Calculated properties

Q: What does r2SCAN give for Ag2BiSbO6 (space group R3)?
A: The D_calc is 7.46 g cm⁻³, the energy relative to competing phases is 84 meV per atom and the cohesive energy is 3.62 eV atom⁻¹.

Q: What does r2SCAN give for Er2Ru2Pb (space group Cmmm)?
A: The D_calc is 10.93 g cm⁻³, the energy relative to competing phases is 68 meV per atom and the density of states at the Fermi level is 0.57 per eV per atom.

Task: estimate the r²SCAN+rVV10 result for Hf2Ag (space group I4/mmm).
Answer: D_calc 12.74 g cm⁻³, energy relative to competing phases -30 meV per atom, cohesive energy 5.62 eV atom⁻¹ and density of states at the Fermi level 0.37 per eV per atom

Q: What does r²SCAN+rVV10 give for LiAcTe2 (space group Fm-3m)?
A: The D_calc is 6.60 g cm⁻³, the energy relative to competing phases is 205 meV per atom and the cohesive energy is 4.05 eV atom⁻¹.

As measured, CdAl2Se4 (I-4) has a density of 4.54 g/cm³ (tetragonal, chalcopyrite type, calculated from X-ray cell).
Task: estimate the r2SCAN result for defect chalcopyrite CdAl2Se4.
Answer: D_calc 4.39 g cm⁻³, energy relative to competing phases -24 meV per atom and cohesive energy 3.60 eV atom⁻¹

Task: estimate the r2SCAN result for AlSi38BC38N2 (space group Pm).
Answer: D_calc 3.23 g cm⁻³, energy relative to competing phases 35 meV per atom and cohesive energy 6.40 eV atom⁻¹

Q: What does r²SCAN+rVV10 give for Na2TiCl6 (space group P-31m)?
A: The D_calc is 2.43 g cm⁻³, the energy relative to competing phases is 43 meV per atom and the cohesive energy is 3.65 eV atom⁻¹.

Task: estimate the r2SCAN result for Na3B2H6(BH4) (space group Pm).
Answer: D_calc 1.12 g cm⁻³, energy relative to competing phases 35 meV per atom and cohesive energy 3.16 eV atom⁻¹

Task: estimate the r2SCAN result for ThRu2As2 (space group I4/mmm).
Answer: D_calc 10.70 g cm⁻³, energy relative to competing phases 78 meV per atom, cohesive energy 5.61 eV atom⁻¹ and density of states at the Fermi level 0.54 per eV per atom

Q: What does r2SCAN give for ScCu2 (space group I4/mmm)?
A: The D_calc is 6.42 g cm⁻³, the energy relative to competing phases is -6 meV per atom, the cohesive energy is 4.18 eV atom⁻¹ and the density of states at the Fermi level is 0.36 per eV per atom.

Q: What does r2SCAN give for Zr3Mo2Ga4 (space group P63/mcm)?
A: The D_calc is 7.95 g cm⁻³, the energy relative to competing phases is 61 meV per atom, the cohesive energy is 4.91 eV atom⁻¹ and the density of states at the Fermi level is 0.43 per eV per atom.

In experiments on Cs2S3 (Cmc21), the density is 3.47 g/cm³.
Task: estimate the r²SCAN+rVV10 result for Cs2S3 (space group Cmc2_1).
Answer: D_calc 3.60 g cm⁻³, energy relative to competing phases -38 meV per atom and cohesive energy 3.18 eV atom⁻¹

Task: estimate the r2SCAN result for Na5Ba2LaO6 (space group Cm).
Answer: D_calc 4.29 g cm⁻³, energy relative to competing phases 46 meV per atom and cohesive energy 4.33 eV atom⁻¹

In the lab, UCo (body-centered cubic, I213) shows a density of 15.37 g/cm³.
Task: estimate the r2SCAN result for UCo (space group Pm-3m).
Answer: D_calc 13.67 g cm⁻³, cohesive energy 4.95 eV atom⁻¹ and density of states at the Fermi level 2.14 per eV per atom

Task: estimate the r2SCAN result for Ce3Pa17 (space group P4/mmm).
Answer: D_calc 14.73 g cm⁻³, energy relative to competing phases 25 meV per atom, cohesive energy 5.99 eV atom⁻¹ and density of states at the Fermi level 2.12 per eV per atom

Task: estimate the r2SCAN result for Ra2Rh5B4 (space group Fmmm).
Answer: D_calc 9.79 g cm⁻³, energy relative to competing phases 44 meV per atom, cohesive energy 5.38 eV atom⁻¹ and density of states at the Fermi level 0.44 per eV per atom